- RuAl (Pm-3m), randomly placed Ar atoms on Ru sites, 2.8 per 100 lattice sites, or 6% of the Ru sites, atoms at rest, averaged over directions: r2SCAN + Kubo-Greenwood on PBEsol geometries residual resistivity 45.6 μΩ cm, residual resistivity per defect concentration 16 μΩ cm per % of sites
- Ru (ruthenium) (P6$_{3}$/mmc, hexagonal), randomly distributed substitutional Mn on Ru sites, 3.1 per 100 host sites, ferromagnetic initial configuration, static lattice, directionally averaged, two-current model: LDA + Kubo-Greenwood on PBEsol geometries (remark: the extrapolation to zero broadening is over 20% unsure; spin mixing could raise it; may be somewhat high, as the method gives the perfect crystal a resistivity too; functionals differ widely on it) residual resistivity 0.85 μΩ cm, residual resistivity per defect concentration 0.27 μΩ cm per % of sites